| crystal | space group | system | method | remark | activation energy for migration [eV] |
|---|---|---|---|---|---|
| θ-Al2O3 | C2/m | Pt migration by the interstitial mechanism, path: the lowest for long-range travel along one line, charge +2 | HSE | not checked against measurements | 1.12 |